Calculated properties

We ran r2SCAN on the Ti2CN(10-14) surface [R-3m, #166] (slab: large) and found that its H adsorption energy (r2SCAN) is 0.09 eV, its S adsorption energy (r2SCAN) is -0.93 eV and its difference in adsorption energies (H minus S) at the r²SCAN level is 1.02 eV.

When MgSnTe2 [R-3m, #166] is calculated with r2SCAN+rVV10, the ρ is 5.67 g cm⁻³, the cohesive energy is 3.18 eV atom⁻¹ and the Fermi-level density of states is 0.023 per eV per atom.

When the helium interstitial in Lu2IrAl3 [P6_3/mmc, #194] is calculated with r2SCAN, the net spin moment change of the simulation cell after inserting one helium atom is 0.00 Bohr magnetons.

When B4As3S4 [P-3] is calculated with r2SCAN+rVV10, the ρ is 3.43 g cm⁻³, the energy above the convex hull of competing phases is 10 meV/atom and the cohesive energy is 4.59 eV atom⁻¹.

When Cu6MgO8 [Fm-3m, #225] is calculated with r2SCAN, the ρ is 4.86 g cm⁻³, the energy above the convex hull of competing phases is 16 meV/atom, the cohesive energy is 4.19 eV atom⁻¹ and the Fermi-level density of states is 0.17 per eV per atom.

We ran r2SCAN on Th7Sb6F10 [P-6, #174] and found that its bulk modulus B0 is 68 GPa.

We ran rev-vdW-DF2 on SbAsTe3 [R3m, #160] and found that its ρ is 6.33 g cm⁻³ and its energy above the convex hull of competing phases is 7 meV/atom.

We ran HSEsol on Pb7NiAl16Se16S16 [P2, #3] and found that its atomic volume is 24 A^3/atom.

When TiAl3 [I4/mmm] is calculated with r2SCAN, the ρ is 3.43 g cm⁻³, the energy above the convex hull of competing phases is -68 meV/atom, the cohesive energy is 4.30 eV atom⁻¹ and the Fermi-level density of states is 0.31 per eV per atom. In experiments on TiAl3 (D0_22, I4/mmm), the density is 3.369 g/cm³.

When Al3AsP2 [Cmc2_1, #36] is calculated with r2SCAN+rVV10, the bulk modulus B0 is 87 GPa.

When the MgCdZnF6(101) surface [P4_2nm, #102] is calculated with r2SCAN, the E_surf is 0.7 J/m².

We ran PBEsol on LaPt3Be2 [P6/mmm, #191] and found that its formation energy per atom is -1.0 eV atom⁻¹.

When the hydrogen interstitial in bytízite (Cu3SbSe3) is calculated with r2SCAN, against HSE06's band edges, the EC − ED is 0.77 eV, the acceptor level position above Ev is 0.55 eV, the depth of the defect's deepest level from the nearer band edge is 0.55 eV and the ΔE_form(H_i, q = +1) at the VBM is 1.10 eV.

We ran HSE06 on AlTiO2(AsO4) [C2] and found that its net spin moment is 0.0 μB per atom.

We ran optB86b-vdW on B3S3F3 [P6_3/m, #176] and found that its ρ is 1.72 g cm⁻³.

We ran the study of adsorption in HSE06 (starting from r2SCAN's structures) on the Ti3Al7(001) surface [C2/m, #12] and found that its HSE06 adsorption energy of H is -0.31 eV, its HSE06 adsorption energy of N is -1.22 eV and its HSE06 adsorption energy of H relative to that of N is 0.92 eV.